gas-phase dissociative electron attachment e⁻ + Mo(NtBu)2Cl → Mo(NtBu)2 + Cl⁻ / B2GP-PLYP-D3(BJ)//ωB97X-D3(BJ) (remark: not checked against measurements; spin-contaminated; a ground state's spin is unsure) / thermodynamic threshold (T = 0 K): 1.30 eV
gas-phase dissociative ionization e⁻ + RuCp(CO) → RuCp + CO⁺ + 2 e⁻ / r2SCAN-D4//ωB97X-D3(BJ) (remark: not checked against measurements) / thermodynamic threshold (T = 0 K): 16.63 eV
gas-phase dissociative electron attachment e⁻ + Pd(allyl)F → PdF + allyl⁻ / CCSD(T)//ωB97X-D3(BJ) (remark: not checked against measurements) / thermodynamic threshold (T = 0 K): 2.60 eV
gas-phase electron-impact dissociative ionization e + GeClBr2 → GeBr2⁺ + Cl + 2e / ωB97M-V//ωB97X-D3(BJ) (remark: not checked against measurements) / thermodynamic threshold (T = 0 K): 11.64 eV